Simulation summary

crystal  symmetry  system  theory  remark  isotropic part of the zinc-67 hyperfine coupling [MHz]  ⁶⁷Zn anisotropic hyperfine constant b (A∥ = a + 2b) [MHz]
ZnGaInO₄  P2/m  Li–Si defect pair (Li_Zn–Si_Ga), Ga and Zn ordered in rows, charge +1, spin 1/2, about C1 symmetry, nucleus: Zn with 4 O at 1.97 to 2.03 Å, 2.03 Å from the atom with the most spin  hybrid DFT (HSE06)  the isotropic part lacks core polarization  -13.7  -0.74
B4 ZnO  -  In–vacancy defect pair (In_Zn–V_Zn), charge 0, spin 1/2, about C1 symmetry, nucleus: Zn with 4 O at 1.93 to 2.00 Å, 2.0 Å from the atom with the most spin  PBEsol on HSE06 geometries  the isotropic part lacks core polarization  -13.7  -1.88
diamond cubic Si  -  Zn–F defect pair (Zn_Si–Fᵢ), charge +1, spin 1, about Cs symmetry, nucleus: Zn with 1 F at 2.09 Å and 3 Si at 2.42 to 2.44 Å, part of the defect, 2.44 Å from the atom with the most spin  hybrid DFT (HSE06)  the ground state is unsure; not fully relaxed; sensitive to the k-mesh; the isotropic part lacks core polarization  -39.2  -6.30